OH-terminated m-HfO2(001) (7.6 bridging OH nm⁻²), C atom (bonded to H and 2 O) of intact adsorbed HCOOH, surface concentration Γ = 0.95 nm⁻² by r2SCAN+rVV10 (remark: at best metastable, as a reacted form is lower) -> bond length C-H 1.10 Å, shortest bond length C-O 1.24 Å, longest bond length C-O 1.29 Å, height above the adsorbate-free surface's top heavy atom 2.0 Å
ordered Mg0.75Cd0.25Te (#215), point defect Bi(Te), atomically ordered alloy by r2SCAN+rVV10 with HSE06 band edges (remark: a charge may not be stable; this method missed its lab check) -> highest stable charge 3 e
aqueous Ga(OH)2(H2O)-OGa(OH)2(H2O) + F⁻ reaction (Ga–O cleavage, Ga2O3 cluster model), 3 additional explicit water molecules, 1 M etchant, pathway in which the metal first binds the incoming group by LC-ωPBE-D3(BJ)/SMD//B3LYP-D4 (remark: this method missed its lab check; the metal has fewer neighbors than in many solids, so may react far more easily than its film; the metal may hold too few waters; ωB97M-V's barriers on metals are below measured ones; forms with a further bridge, which can be much lower, were left out) -> Gibbs energy barrier at 25 °C (largest rise from the reactants or any minimum reached first) 32.6 kJ/mol, log10 of the Eyring rate per bond in s⁻¹ (25 °C, 1 mol/L of etchant) 7.1
CH3 on the Al/Rh-terminated (110) surface of RhAl at an initial PF3 coverage of 3.0 nm⁻², in-plane cell area 1.01 nm² by rev-vdW-DF2 -> net Bader charge on the adsorbate -0.39 e, work function change on adsorption -0.17 eV, highest harmonic wavenumber of the adsorbate 3017 cm-1
rutile GeO2 (#136), point defect Ni(Ge), charge state 0 by r2SCAN -> Bader charge of O (mean over 6 atoms 1.9 Å from the defect's centre) -1.13 e, Bader charge of Ge (mean over 2 atoms 2.9 Å from the defect's centre) 2.58 e, Bader charge of O (mean over 4 atoms 3.4 Å from the defect's centre) -1.29 e, Bader charge of Ge (mean over 3 atoms 3.4 Å from the defect's centre) 2.58 e
amorphous InGaZnO4 with a low mass density of 4.75 g cm⁻³, Ga atom (neighbours O at 1.81, 1.86, 1.87 and 1.89 Å; nearest metal Zn at 2.94 Å; 4.55 Å from the defect) at an O vacancy holding one H (charge 0; as H on metal; the missing O was bonded to 2 In and 1 Zn; nearest metals In at 2.1 Å, Zn at 2.5 Å, In at 2.5 Å, Zn at 2.6 Å and Zn at 3.7 Å) by r2SCAN (remark: a learned potential made the glass; this form is never the stable one in HSE06) -> net s spin on the atom (in its PAW sphere) 0.004 electrons, net p spin on the atom (in its PAW sphere) 0.005 electrons, net d spin on the atom (in its PAW sphere) 0.001 electrons
zinc-blende InP (#216), point defect In(P), M_tot = 3 μ_B at q = +1, M_tot = 2 μ_B at q = 0 by HSE06 (remark: such energies were too low in their lab check) -> vertical emission energy if radiative (electron capture at charge +1) 0.39 eV, vertical photoionization energy (electron release from charge 0) 0.92 eV, vertical emission energy if radiative (hole capture at charge 0) 0.43 eV, vertical photoionization energy (hole release from charge +1) 0.96 eV
Ge(100)-(2×1) with two H atoms per dimer, one at each end, N atom (in C4H13N2Si; bonded to 2 C and Si; one of 2 alike) of the adsorbed product of the step Ge-H* + SiH(NMe2)3 → Ge-SiH(NMe2)2* + HNMe2, surface concentration Γ = 0.78 nm⁻² by PBEsol ΔSCF on r2SCAN+rVV10 geometries (remark: not checked against measurements; the product may have lower forms) -> core-level N 1s binding-energy shift (relative to N bonded to 2 C and Si in gaseous SiH(NMe2)3) -0.92 eV
2H-MoSe2:Sb (P63/mmc, 6.25% Se-site substitution, [Sb] = 2.0×10²¹ cm⁻³), bulk layered compound, periodic impurities in the neutral charge state, lattice vectors from r2SCAN+rVV10 before doping, SOC off by LAK on r2SCAN+rVV10 geometries (remark: the same calculation in HSE06 missed its lab check) -> optical effective mass along c (undoped host with as many holes in rigid bands) 1.57 m_e, optical effective mass perpendicular to c (undoped host with as many holes in rigid bands) 0.903 m_e
Si vacancy near the interface of nitrided SiO2 on Si(110), 8.4 Å on the Si side of interface 1, site bonded to 4 Si atoms by HSE06 (remark: one site in one model; one charge is only metastable; this method missed its lab check) -> vertical level above valence band of Si (charge +2 to +1) 0.07 eV, relaxation energy after the vertical transition (charge +2 to +1) 0.15 eV, vertical level above valence band of Si (charge +1 to +2) -0.30 eV, relaxation energy after the vertical transition (charge +1 to +2) 0.23 eV, mass-weighted displacement ΔQ between the charge states (+2/+1) 4.7 amu^½ Å
Ga-Zn-O in the amorphous phase (Ga:Zn at. ratio 1:2), Zn atom (bonded to 4 O; 2.21 Å from the defect) at interstitial H (charge -1; as a hydroxyl; nearest metals Zn at 2.2 Å, Zn at 2.4 Å, Zn at 2.4 Å, Zn at 2.5 Å and Zn at 2.6 Å) by r2SCAN (remark: such values missed their lab check; a learned potential made the glass; metals trap two of the electrons, and in HSE06 such forms are almost never as stable as charge +1; includes a lasting rearrangement of the glass) -> quadrupole coupling C_Q of ⁶⁷Zn 32.2 MHz, field-gradient asymmetry η 0.32
OH-terminated α-cristobalite SiO2(101) with 4.9 single Si-OH groups per nm², band of the antisymmetric C-H stretch of CH3 bonded to N (the lower in wavenumber of 2 such; 7 modes per cell) at the reacting site after the step Mg-O-H* + Hf(NMe2)4 → Mg-O-Hf(NMe2)3* + HNMe2 (earlier: MgCp2 binds at O-H and loses Cp as CpH, then H2O replaces the grafted group's Cp with OH, releasing CpH), in-plane cell area of 1.6 nm² by r2SCAN+rVV10 (remark: such values missed their lab check in r2SCAN+rVV10; the product may have lower forms) -> harmonic wavenumber (intensity-weighted mean) 2984 cm-1, anharmonic wavenumber (Morse estimate) 2851 cm-1, harmonic wavenumber with D in place of H 2210 cm-1
clean GaAs(110) under −1.5% biaxial strain, reaction Ga(CH3)3(g) → Ga(CH3)2* + CH3* (dissociative adsorption; Ga(CH3)2 goes to the As atom and CH3 to the Ga atom) at two bonded surface atoms (bare Ga and bare As), A = 1.31 nm² per surface cell by r2SCAN+rVV10 (remark: this method missed its lab check on barriers; no saddle was found; the barrier from the intact adsorbed state is unknown) -> activation barrier (from the start of the path) 0.00 eV
Ge(GeH3)(OH)2-GeH3 + CH3COOOH reaction (aqueous Ge-Ge oxidation, cluster model of Ge), extra explicit H2O: 3, etchant: 1 mol/L, reaction type: multistep oxidation by ωB97M-V/SMD//B3LYP-D4 (remark: this method missed its lab check; B3LYP-D4 and ωB97M-V disagree, so the saddle may be misplaced; probably too high, as this functional overestimates saddles with a long O-O bond; ωB97M-V's barriers for Ge and SiGe are far above those from measured etch rates) -> Gibbs energy barrier at 25 °C (largest rise from the reactants or any minimum reached first) 102.5 kJ/mol, log10 of the Eyring rate per bond in s⁻¹ (25 °C, 1 mol/L of etchant) -5.2, log10 of the second-order Eyring rate constant per bond in L mol⁻¹ s⁻¹ (25 °C, dilute limit) -5.2
W(110)/Al0.67Sc0.33N(0001)/Pt(111) capacitor, listed top to bottom, with wurtzite Al0.67Sc0.33N, short-circuited, 8 cation planes thick, ordered alloy with zigzag chains of the rarer cation, fcc Pt and bcc W strained to fit the film, abrupt single-domain model, polarized toward the top interface by TASK on r2SCAN+rVV10 geometries (remark: the same calculation in HSE06 missed its lab check; an electrode reconstructed) -> electron barrier (interface that the polarization points away from) 2.29 eV, electron barrier (interface that the polarization points toward) 1.83 eV, hole barrier (interface that the polarization points away from) 1.58 eV, hole barrier (interface that the polarization points toward) 2.03 eV
sapphire (Al2O3), C(Al)–Zr(Al) complex, charge +2, atom: O with 1 C at 1.30 Å and 1 Al at 2.01 Å, 1.3 Å from the defect by HSE06 ΔSCF on r2SCAN geometries (remark: such values missed their lab check) -> core-level O 1s binding-energy shift (relative to the perfect crystal) 3.15 eV
Ga-Zn-O in the amorphous phase (Ga:Zn at. ratio 2:1), O atom (bonded to 3 Ga; 3.94 Å from the defect) at interstitial H (charge -1; as a hydroxyl; nearest metals Ga at 2.4 Å, Ga at 2.5 Å, Ga at 2.6 Å, Ga at 2.8 Å and Zn at 3.0 Å) by LAK on r2SCAN geometries (remark: such values missed their lab check; a learned potential made the glass; metals trap two of the electrons; includes a lasting rearrangement of the glass) -> quadrupole coupling C_Q of ¹⁷O 6.11 MHz
aqueous GeH2(SiH3)-SiH3 + F⁻ reaction (Ge–Si cleavage, SiGe cluster model), 6 extra explicit H2O, [etchant] = 1 M, direct route, no adduct by ωB97M-V/SMD//B3LYP-D4 (remark: this method missed its lab check) -> electronic energy of the reactant complex relative to the separated reactants -25.8 kJ/mol, electronic energy of the first intermediate relative to the separated reactants (with the bond broken and a new group on the center) 110.1 kJ/mol, electronic energy of the second intermediate relative to the separated reactants (with the bond broken and a new group on the center) 107.2 kJ/mol, electronic energy of the third transition state relative to the separated reactants (H transfer) 121.8 kJ/mol, electronic energy of the product complex relative to the separated reactants 0.4 kJ/mol
Cu at the symmetric Σ11 (113)[1-10] tilt GB in face-centered cubic Al, solute coverage 1.08 atoms/nm² by r2SCAN (remark: this method missed its lab check) -> segregation energy from its most stable site in bulk Al (negative if bound) (most stable site) -0.05 eV
zinc-blende GaP, point defect H(i), net spin moment: 0 μB for charge +1, 1 μB for charge 0, metastable defect configuration for charge 0 by HISS (remark: one charge is never the lowest (negative U)) -> mass-weighted displacement ΔQ between the charge states (+1/0) 2.26 amu^½ Å, largest displacement of an atom between the charge states (+1/0) 0.21 Å
BH2OC(CF3)(CHC(CF3)(O)) on Ir(111) by RPBE//rev-vdW-DF2 (remark: the same calculation in rev-vdW-DF2 missed its lab check; a bond is so stretched that an adsorbate may be little more than its pieces; a lower, chelated state may have been missed; some starts fell apart, so it may be short-lived) -> adsorption energy (negative if bound) 0.03 eV
ordered Hf0.5Zr0.5O2 (#7), point defect Sb(Hf), M_tot = 0 μ_B at q = +1, M_tot = 1 μ_B at q = 0 by r2SCAN (remark: one charge is never the lowest (negative U); such values missed their lab check) -> relaxation energy (charge +1, from the geometry of charge 0) 1.32 eV, Huang Rhys factor (charge +1, from the geometry of charge 0) 27, effective phonon energy (charge +1, along the +1/0 configuration coordinate) 43 meV, relaxation energy (charge 0, from the geometry of charge +1) 1.31 eV, Huang Rhys factor (charge 0, from the geometry of charge +1) 31, effective phonon energy (charge 0, along the +1/0 configuration coordinate) 37 meV
shorted TiN/PbZr0.5Ti0.5O3/TiN ferroelectric capacitor (tetragonal P4mm film, all layers (001)-oriented), 17 cation planes thick, ending in PbO, ordered alloy, rock-salt TiN strained to fit the film, abrupt single-domain model by RPBE on r2SCAN+rVV10 geometries (remark: not checked against measurements; the electrode is strained by up to 5.5%; sensitive to spin; a band edge is near the Fermi level in r2SCAN+rVV10, so carriers may spill into the film) -> out-of-plane electric field in the film (negative if it opposes the polarization) 1.3 MV/cm
an O vacancy near the interface of amorphous SiO2 on β-Ga2O3(-201), 1.7 Å into the β-Ga2O3 from interface 1, at a site bonded to 3 Ga by r2SCAN (remark: one site in one model; shallow levels aren't counted; a nearby site is lower; a lower state of another sort isn't counted) -> stable charge with the Fermi level at the VBM of β-Ga2O3 2 e, stable charge with the Fermi level at the CBM of β-Ga2O3 0.00 e